{"formula": "an isolated pair of neutral Rb and Ba atoms", "case": "lowest electronic state found, spin-unrestricted", "xc": "scalar-relativistic ωB97M-V", "remark": "unlike r2SCAN's", "net number of unpaired spins (1.5 Å apart)": 1}
{"formula": "pair of neutral He and W atoms in vacuum", "case": "lowest unrestricted SCF solution located", "xc": "scalar-relativistic r2SCAN", "remark": "spin-contaminated, so the true ground state's may differ", "net number of unpaired spins (0.6 Å apart)": 2, "net number of unpaired spins (0.8 Å apart)": 2, "net number of unpaired spins (0.9 Å apart)": 2}
{"formula": "pair of neutral Tc and Tl atoms in vacuum", "case": "lowest unrestricted SCF solution located", "xc": "scalar-relativistic PBE0", "remark": "unlike r2SCAN's", "net number of unpaired spins (0.5 Å apart)": 0.00, "net number of unpaired spins (1.1 Å apart)": 0.00, "net number of unpaired spins (1.5 Å apart)": 0.00}
{"formula": "pair of neutral Ca and Pt atoms in vacuum", "case": "lowest unrestricted SCF solution located", "xc": "scalar-relativistic r2SCAN", "net number of unpaired spins (1.3 Å apart)": 0.00, "net number of unpaired spins (1.4 Å apart)": 0.00, "net number of unpaired spins (1.5 Å apart)": 0.00, "net number of unpaired spins (1.6 Å apart)": 0.00, "net number of unpaired spins (1.8 Å apart)": 0.00, "net number of unpaired spins (2 Å apart)": 0.00}
{"formula": "pair of neutral Fe and Tl atoms in vacuum", "case": "lowest unrestricted SCF solution located", "xc": "scalar-relativistic CCSD(T)", "remark": "unlike r2SCAN's", "net number of unpaired spins (1.3 Å apart)": 5}
{"formula": "pair of neutral P and Re atoms in vacuum", "case": "lowest unrestricted SCF solution located", "xc": "scalar-relativistic Hartree-Fock", "remark": "unlike r2SCAN's", "net number of unpaired spins (0.4 Å apart)": 2, "net number of unpaired spins (0.6 Å apart)": 2, "net number of unpaired spins (0.9 Å apart)": 2, "net number of unpaired spins (1.4 Å apart)": 2, "net number of unpaired spins (1.5 Å apart)": 2, "net number of unpaired spins (1.6 Å apart)": 2}
{"formula": "pair of neutral He and Ti atoms in vacuum", "case": "lowest unrestricted SCF solution located", "xc": "scalar-relativistic CCSD(T)", "remark": "unlike r2SCAN's", "net number of unpaired spins (1.4 Å apart)": 2, "net number of unpaired spins (1.5 Å apart)": 2, "net number of unpaired spins (1.6 Å apart)": 2, "net number of unpaired spins (1.8 Å apart)": 2, "net number of unpaired spins (2 Å apart)": 2, "net number of unpaired spins (2.2 Å apart)": 2}
{"formula": "pair of neutral Ar and Mo atoms in vacuum", "case": "lowest unrestricted SCF solution located", "xc": "scalar-relativistic r2SCAN", "net number of unpaired spins (2 Å apart)": 6, "net number of unpaired spins (2.2 Å apart)": 6, "net number of unpaired spins (2.4 Å apart)": 6, "net number of unpaired spins (2.6 Å apart)": 6, "net number of unpaired spins (2.8 Å apart)": 6, "net number of unpaired spins (3 Å apart)": 6}
{"formula": "pair of neutral Ga and In atoms in vacuum", "case": "lowest unrestricted SCF solution located", "xc": "scalar-relativistic r2SCAN", "net number of unpaired spins (0.8 Å apart)": 0.00, "net number of unpaired spins (0.9 Å apart)": 0.00, "net number of unpaired spins (1 Å apart)": 2, "net number of unpaired spins (1.1 Å apart)": 2, "net number of unpaired spins (1.2 Å apart)": 2, "net number of unpaired spins (1.3 Å apart)": 2}
{"formula": "pair of neutral B and Mn atoms in vacuum", "case": "lowest unrestricted SCF solution located", "xc": "scalar-relativistic ωB97M-V", "remark": "unlike r2SCAN's", "net number of unpaired spins (0.6 Å apart)": 0.00, "net number of unpaired spins (1.5 Å apart)": 2}
{"formula": "pair of neutral Co and Ni atoms in vacuum", "case": "lowest unrestricted SCF solution located", "xc": "scalar-relativistic r2SCAN", "remark": "spin-contaminated, so the true ground state's may differ", "net number of unpaired spins (0.25 Å apart)": 3, "net number of unpaired spins (0.3 Å apart)": 3}
{"formula": "an isolated pair of neutral Se and Zr atoms", "case": "lowest electronic state found, spin-unrestricted", "xc": "scalar-relativistic r2SCAN", "net number of unpaired spins (2.2 Å apart)": 2}
{"formula": "an isolated pair of neutral La and Hf atoms", "case": "lowest electronic state found, spin-unrestricted", "xc": "scalar-relativistic CCSD(T)", "remark": "unlike r2SCAN's", "net number of unpaired spins (0.7 Å apart)": 3}
{"formula": "pair of neutral Fe and Re atoms in vacuum", "case": "lowest unrestricted SCF solution located", "xc": "scalar-relativistic Hartree-Fock", "remark": "unlike r2SCAN's", "net number of unpaired spins (2 Å apart)": 1}
{"formula": "pair of neutral Cr and Pd atoms in vacuum", "case": "lowest unrestricted SCF solution located", "xc": "scalar-relativistic MP2", "remark": "unlike r2SCAN's", "net number of unpaired spins (1.4 Å apart)": 2, "net number of unpaired spins (2.2 Å apart)": 6}
{"formula": "pair of neutral Fe and Ag atoms in vacuum", "case": "lowest unrestricted SCF solution located", "xc": "scalar-relativistic r2SCAN", "remark": "spin-contaminated, so the true ground state's may differ", "net number of unpaired spins (0.3 Å apart)": 1, "net number of unpaired spins (2 Å apart)": 3, "net number of unpaired spins (2.2 Å apart)": 3}